- ZrTa2Al4 [I4/mmm]: PBEsol+SOC electron-phonon coupling strength 0.14, relative contribution of the three lowest phonon branches to λ 28 %, SC transition temperature (Tc) 0.00 K, anisotropic superconducting transition temperature 0.00 K, γ (with electron-phonon mass enhancement) 3.8 mJ/(K² mol of formula units), density of states at the Fermi level for both spins 0.20 per eV per atom